Computed values

Crystal; System; Theory; Remark; Standard Gibbs free energy change at 25 °C [kJ mol⁻¹]
aqueous conversion of [Ag(C2O4)(H2O)2]⁻ (roughly tetrahedral, singlet, ligand bound by 2 carboxyl O) to [Ag(C2O4)(H2O)]⁻ (T-shaped, singlet, ligand bound by 2 carboxyl O); "balanced by liquid water; ligand, in any protonation state: oxalate"; ωB97M-V/SMD//B3LYP-D4 with no outer waters; not checked against measurements; 4.0
aqueous conversion of [Ba(OH)2(H2O)5] (distorted capped trigonal prismatic, singlet) to [Ba(OH)2(H2O)3] (trigonal bipyramidal, singlet); balanced with H2O(l); ωB97M-V/SMD//B3LYP-D4 with no outer waters; not checked against measurements; 9.3
aqueous conversion of [Co(NO3)(OH)(H2O)4] (octahedral, quartet, ligand bound by 1 O) to [Co(NO3)(OH)(H2O)3] (octahedral, quartet, ligand bound by 2 O); "balanced by liquid water; ligand, in any protonation state: nitrate"; PBE0-D3(BJ)/SMD//B3LYP-D4 with no outer waters; not checked against measurements; -6.2
aqueous conversion of [Fe(HCO3)(OH)(H2O)4]⁺ (octahedral, sextet, ligand bound by 1 O, protonated at O) to [Fe(HCO3)(OH)(H2O)3]⁺ (octahedral, sextet, ligand bound by 2 O, protonated at O); "balanced by liquid water; ligand, in any protonation state: carbonate"; LC-ωPBE-D3(BJ)/SMD//B3LYP-D4 with no outer waters; not checked against measurements; 1.1
aqueous conversion of [Hf(CH4N2O)(OH)4(H2O)] (octahedral, singlet, ligand bound by 1 carbonyl O) to [Hf(CH4N2O)(OH)4] (trigonal bipyramidal, singlet, ligand bound by 1 carbonyl O); "balanced by liquid water; ligand, in any protonation state: urea"; ωB97M-V/SMD//B3LYP-D4 with no outer waters; not checked against measurements; 11.1
aqueous conversion of [Zn(C2H4NO2)2(H2O)2] (octahedral, singlet, ligand bound by 2 amine N and 2 carboxyl O) to [Zn(C2H4NO2)2(H2O)] (trigonal bipyramidal, singlet, ligand bound by 2 amine N and 2 carboxyl O); "balanced by liquid water; ligand, in any protonation state: glycinate"; ωB97M-V/SMD//B3LYP-D4 with no outer waters; not checked against measurements; -1.8
the aqueous conversion of C3H3O4⁻ (singlet, closed by a hydrogen bond from an acidic OH to another of its oxygens, protonated at carboxyl O) to C3H3O4⁻ (singlet, protonated at carboxyl O); ligand, in any protonation state: malonate; PBE0-D3(BJ)/SMD//B3LYP-D4 with no outer waters; not checked against measurements; 29.5
[AlF(OH)(H₂O)₄]⁺(aq) → [AlF(OH)(H₂O)₃]⁺(aq) step (octahedral → TBP, both in the singlet state); balanced with H2O(l); PBE0-D3(BJ)/SMD//B3LYP-D4 with no outer waters; not checked against measurements; 7.5
aqueous conversion of [Bi(C6H4O2)(H2O)3]⁺ (roughly square pyramidal, singlet, ligand bound by 2 phenolic O) to [Bi(C6H4O2)(H2O)5]⁺ (pentagonal bipyramidal, singlet, ligand bound by 2 phenolic O); "balanced by liquid water; ligand, in any protonation state: catecholate"; PBE0-D3(BJ)/SMD//B3LYP-D4 with no outer waters; not checked against measurements; 8.3
aqueous conversion of [CeF(OH)(H2O)6]⁺ (dodecahedral, doublet) to [CeF(OH)(H2O)4]⁺ (octahedral, doublet); balanced with H2O(l); ωB97M-V/SMD//B3LYP-D4 with 12 explicit outer waters and a learned potential's vibrations; "not checked against measurements; unsure by about 10 kJ/mol"; 10.0
aqueous conversion of [Ce(C2O4)2(H2O)4]⁻ (dodecahedral, doublet, ligand bound by 4 carboxyl O) to [Ce(C2O4)2(H2O)2]⁻ (trigonal prismatic, doublet, ligand bound by 4 carboxyl O); "balanced by liquid water; ligand, in any protonation state: oxalate"; ωB97M-V/SMD//B3LYP-D4 with no outer waters; not checked against measurements; 10.1
the aqueous conversion of [Ni(C6H15NO3)(H2O)2]²⁺ (octahedral, triplet, ligand bound by 3 alcohol OH and 1 amine N, protonated at coordinated alcohol O ×3) to [Ni(C6H15NO3)(H2O)4]²⁺ (octahedral, triplet, ligand bound by 1 alcohol OH and 1 amine N, protonated at alcohol O ×2 and coordinated alcohol O); "balanced by liquid water; ligand, in any protonation state: triethanolamine"; PBE0-D3(BJ)/SMD//B3LYP-D4 with no outer waters; not checked against measurements; 34.1
aqueous conversion of [VO2(H2PO4)(OH)]⁻ (tetrahedral, singlet, ligand bound by 1 phosphoryl O, protonated at phosphoryl O ×2) to [VO(HPO4)(OH)2]⁻ (square pyramidal, singlet, ligand bound by 2 phosphoryl O, protonated at phosphoryl O); "balanced by liquid water; ligand, in any protonation state: phosphate"; ωB97M-V/SMD//B3LYP-D4 with no outer waters; not checked against measurements; 12.7
the aqueous conversion of [Co(HO2)(OH)(H2O)4] (octahedral, quartet, ligand bound by 1 O, protonated at O) to [Co(H2O2)(OH)2(H2O)2] (trigonal bipyramidal, quartet, ligand bound by 1 OH, protonated at O and coordinated O); "balanced by liquid water; ligand, in any protonation state: peroxide"; r2SCAN-D4/SMD//B3LYP-D4 with no outer waters; not checked against measurements; 10.8
aqueous conversion of [Zn(C2H2N3)(H2O)5]⁺ (octahedral, singlet, ligand bound by 1 ring N) to [Zn(C2H3N3)(OH)(H2O)3]⁺ (trigonal bipyramidal, singlet, ligand bound by 1 ring N, protonated at ring N); "balanced by liquid water; ligand, in any protonation state: 1,2,3-triazole"; PBE0-D3(BJ)/SMD//B3LYP-D4 with no outer waters; not checked against measurements; 14.6
the aqueous conversion of [MnF(H2O)5]⁺ (octahedral, sextet) to [MnF(H2O)4]⁺ (trigonal bipyramidal, sextet); balanced by liquid water; LC-ωPBE-D3(BJ)/SMD//B3LYP-D4 with no outer waters; not checked against measurements; 4.6